First-principles data

TaAlB (001) surface [Cmcm], 7.7 Å thick film by HISS (remark: doubtful: it includes the strain energy of another functional's geometry) => surface energy γ 2.74 J/m^2
Zn<sub>3</sub>S<sub>2</sub>Te (11-20) surface [P3m1], 7.9 Å thick film by Stillinger-Weber (force field) => surface energy γ 0.88 J/m^2
PdPtGe [P63mc], (10-10) surface, 7.1 Å film by DFT-HSE06 (remark: doubtful: it includes the strain energy of another functional's geometry) => surface energy γ 1.74 J/m^2
Ni<sub>3</sub>AuSn<sub>6</sub> (11-20) surface [R-3m], 4.3 Å thick film by DFT-HSE06 (remark: doubtful: it includes the strain energy of another functional's geometry) => surface energy γ 0.81 J/m^2
ScHfAg (001) surface [Pnma], 6.0 Å thick film by WC (remark: doubtful: it includes the strain energy of another functional's geometry) => surface energy γ 2.17 J/m^2
CoPd4Ni3 [P3m1], (11-20) surface, 6.6 Å film by EAM (force field) => surface energy γ 1.76 J/m^2
CsAgTeS<sub>3</sub> (001) surface [P2<sub>1</sub>/c], 8.2 Å thick film by DFT-PBEsol => surface energy γ 0.23 J/m^2
Y4Ga2O [I4/mmm], (100) surface, 6.7 Å film by DFT-PBEsol => surface energy γ 1.17 J/m^2
Sc<sub>2</sub>Ir<sub>6</sub>B (111) surface [Fm-3m], 18.4 Å thick film by DFT-HSE06 (remark: doubtful: it includes the strain energy of another functional's geometry) => surface energy γ 2.74 J/m^2
Ag2H2F5 [Immm], (010) surface, 9.6 Å film by DFT-HSE06 (remark: doubtful: it includes the strain energy of another functional's geometry) => surface energy γ 0.10 J/m^2
AuAl<sub>8</sub> (001) surface [I4/mmm], 8.0 Å thick film by DFT-HSE06 (remark: doubtful: it includes the strain energy of another functional's geometry) => surface energy γ 1.00 J/m^2
RuCo5Al6 [Cmmm], (010) surface, 12.1 Å film by DFT-HSE06 (remark: doubtful: it includes the strain energy of another functional's geometry) => surface energy γ 2.74 J/m^2
CsY<sub>2</sub>TlSe<sub>4</sub> (11-20) surface [P-6m2], 4.1 Å thick film by DFT-r2SCAN => surface energy γ 0.41 J/m^2
Cs<sub>2</sub>ScCoBr<sub>6</sub> (10-10) surface [P-3m1], 13.1 Å thick film by DFT (LDA) (remark: doubtful: it includes the strain energy of another functional's geometry) => surface energy γ 0.16 J/m^2
Pt<sub>2</sub>Al<sub>3</sub> (11-20) surface [P-3m1], 4.2 Å thick film by DFT-r2SCAN => surface energy γ 1.59 J/m^2
LaOsGe<sub>3</sub> (100) surface [I4mm], 13.2 Å thick film by rMS-RPBEl (remark: doubtful: it includes the strain energy of another functional's geometry) => surface energy γ 1.20 J/m^2